## BaHfSi3O9 (P-6c2), interstitial H
derived from HSE06, and from the study of a defect (r2SCAN, against HSE06's band edges) results
ΔE_f(H⁺) for E_F at the donor level of hydrogen: 2.16 eV